pristine RuAl (110) facet, surface Al atom (bonded to 6 Ru and 3 Al, and to Zn of the adsorbate; 0.1 Å below the adsorbate-free surface's top heavy atom; one of 2 alike) beside intact adsorbed ZnEt2, surface coverage 1.00 nm⁻² by r2SCAN+rVV10 (remark: at best metastable, as a reacted form is lower) → smallest bond length d(Al–Ru) 2.44 angstrom, distance from Al to its farthest bonded Ru neighbor 2.60 angstrom, d_min(Al–Al) 2.84 angstrom, maximum Al–Al bond length 2.88 angstrom, d(Al–Zn_ads) 2.57 angstrom